Simulation summary

Crystal & Space group & Method & Result \\
\hline
TiMnIr2 & #225 & r2SCAN meta-GGA & mean Bader basin volume V_Bader of Ti 8.5 Å³; mean Bader basin volume V_Bader of Mn 9.7 Å³; mean Bader basin volume V_Bader of Ir 19.8 Å³ \\
Ta5Nb4Ir & P4/mmm & r2SCAN meta-GGA & lightness in the CIE L*a*b* color space 81; CIELAB a* 3; b* 9; metric chroma C*_ab 10 \\
YbNiH3 & #221 & r2SCAN meta-GGA & H 1s orbital occupancy per atom 1.1; occupied H 1s band centre relative to E_F -6.61 eV \\
TiCu2P2 & #164 & r2SCAN meta-GGA & Cu–P nearest-neighbor distance 2.27 Å; Ti–P nearest-neighbor distance 2.57 Å \\
Ra2La2Fe4O11 & Cmmm & r2SCAN+U & CBM effective mass 2.10 m₀ \\
Mg3IrAl3Si2 & #189 & r2SCAN meta-GGA & reflectance dip wavelength 740 nm; dip reflectance 44 % \\
ordered Sr0.05Ca0.95 & #123 & r2SCAN meta-GGA & stiffness matrix element C11 22.0 GPa; stiffness matrix element C12 15.2 GPa; stiffness matrix element C13 15.1 GPa; stiffness matrix element C33 22.4 GPa; stiffness matrix element C44 16.4 GPa; stiffness matrix element C66 16.4 GPa \\
Nb4SnB2As & #187 & r2SCAN meta-GGA & shear modulus μ 110 GPa; modulus of elasticity 272 GPa; Poisson ratio 0.24; crystallographic density D_x 7.76 g cm⁻³; bulk modulus under hydrostatic loading 176 GPa; Ranganathan–Ostoja-Starzewski anisotropy index 0.33 \\
Hf6RhSe2 & #189 & r2SCAN meta-GGA & mean Bader basin volume V_Bader of Hf 17.2 Å³; mean Bader basin volume V_Bader of Rh 23.0 Å³; mean Bader basin volume V_Bader of Se 23.4 Å³ \\
Cs2CaCrI6 & #12 & r2SCAN+U+rVV10 & m*_DOS (electrons) 5.2 m₀; conduction-band effective DOS at 300 K 2.9e+20 per cm³; energy distance to the next-lowest conduction band with the same spin orientation 2.03 eV; effective mass of a hole (m*_h) 3.8 m₀; density of states effective mass of holes 4.1 m₀; 300 K effective density of valence-band states N_V 2.1e+20 per cm³ \\
SrCa3Mg & #221 & r2SCAN meta-GGA & magnetic moment per atom 0.1 μB/atom \\
Y2Mn3Al & #166 & r2SCAN meta-GGA & ρλ along the worst axis 38.1 ×10⁻¹⁶ Ω m² \\
AuZn2Sn4 & R-3m & r2SCAN meta-GGA & mean atoms-in-molecules (AIM) charge on Au -0.97 e; mean atoms-in-molecules (AIM) charge on Zn 0.13 e; mean atoms-in-molecules (AIM) charge on Sn 0.18 e \\
Ba2ZnTcO6 & #225 & r2SCAN meta-GGA & absorption cross section per particle volume (C_abs/V) for a small sphere immersed in water, 400 to 700 nm 6.1 μm²/μm³; absorption cross section per particle volume (C_abs/V) for a small sphere immersed in water, 700 to 1350 nm 0.27 μm²/μm³ \\
PdAgSb4 & #14 & r2SCAN meta-GGA & Drude plasma energy ħΩ_p 4.07 eV; Fermi-surface rms average of v_F 5.55 ×10⁵ m/s; ρ_0 × λ 17.6 ×10⁻¹⁶ Ω m²; minimum plasma frequency 4.01 eV; maximum Drude plasma frequency 4.12 eV; ρλ product along the best axis 17.2 ×10⁻¹⁶ Ω m² \\
Pr4V5Si4O22 & #2 & r2SCAN+U & formation energy -3.2 eV/atom \\
CeIr3B2 & P6/mmm & r2SCAN meta-GGA & fractional change in magnetic moment per fractional change in volume 0.94; bulk modulus under hydrostatic loading 258 GPa \\
C8N4S3 & #14 & r2SCAN+rVV10 & C–N nearest-neighbor distance 1.16 Å; shortest C–C distance 1.36 Å; N–S nearest-neighbor distance 1.63 Å; C–S nearest-neighbor distance 1.73 Å \\
Mn2(CO3)3 & P-1 & r2SCAN+U & maximum integrated spin magnetization within an atomic sphere 3.38 Bohr magnetons \\
Ba2MgF6 & P-3m1 & HSE06 hybrid DFT & calculated E_g 9.6 eV \\
Tl10Hg3Cl16 & #87 & r2SCAN + spin-orbit coupling & valence-band spin splitting 0.00 meV; k-linear spin-splitting coefficient of the valence band 0.00 eV Å; spin-orbit-induced spin splitting in the conduction band 0.00 meV; linear spin-splitting coefficient of the conduction band 0.00 eV Å \\
Ag2TaNbO6 & P21212 & r2SCAN shifted to the HSE06 gap & refractive index n (λ → ∞) 2.33; ε_∞ 5.42; index of refraction at 589 nm 2.43; birefringence in the long-wavelength limit 0.045; birefringence Δn at 589 nm 0.057; Abbe number 17 \\
Bi2Cu2InO4Se2 & #139 & r2SCAN+rVV10 & mean atoms-in-molecules (AIM) charge on Bi 1.81 e; mean atoms-in-molecules (AIM) charge on Cu 0.42 e; mean atoms-in-molecules (AIM) charge on In 2.02 e; mean atoms-in-molecules (AIM) charge on O -1.25 e; mean atoms-in-molecules (AIM) charge on Se -0.74 e \\
MgRuAl4 & Pmma & r2SCAN meta-GGA & 4d-projected local density of states at the Fermi level per eV per ruthenium atom 0.43; 3p-projected local density of states at the Fermi level per eV per aluminum atom 0.20 \\
ordered Cs0.5K0.5MnCl3 & #15 & r2SCAN+U+rVV10 & Mn–Cl nearest-neighbor distance 2.32 Å; K–Cl nearest-neighbor distance 3.03 Å; Cs–Cl nearest-neighbor distance 3.47 Å \\
BaCaAlF7 & #13 & r2SCAN meta-GGA & Pugh's ratio B/G 2.27; longitudinal wave speed c_L 5.13 km s⁻¹; transverse sound velocity 2.70 km s⁻¹; average acoustic velocity 3.02 km s⁻¹; Debye temperature 378 K; κ_min 1.0 W m-1 K-1 \\
Y7Co2Bi2 & Imm2 & r2SCAN meta-GGA & 4d-projected local density of states at the Fermi level per eV per yttrium atom 0.67; 3d-projected local density of states at the Fermi level per eV per cobalt atom 0.25; 6s-projected local density of states at the Fermi level per eV per bismuth atom 0.012; 6p-projected local density of states at the Fermi level per eV per bismuth atom 0.41 \\
KScCu2P2 & #164 & r2SCAN meta-GGA & energy width ΔE of the hyperbolic window 0.35 eV; mean ε2 over 800–2500 nm (interband only, no Drude term) 1.4 \\
NaLaTi2O6 & #31 & r2SCAN shifted to the HSE06 gap & refractive index n (λ → ∞) 2.25; ε_∞ 5.08; index of refraction at 589 nm 2.34; birefringence in the long-wavelength limit 0.011; birefringence Δn at 589 nm 0.015; Abbe number 19 \\
ordered Y3In0.5Al0.5 & #123 & r2SCAN meta-GGA & energy width ΔE of the hyperbolic window 0.00 eV; mean ε2 over 800–2500 nm (interband only, no Drude term) 35 \\
AgZn6Al2 & #12 & r2SCAN meta-GGA & stiffness matrix element C46 12.0 GPa \\
Ti8Zn2C3N3 & #164 & r2SCAN meta-GGA & ρλ along the worst axis 71.2 ×10⁻¹⁶ Ω m² \\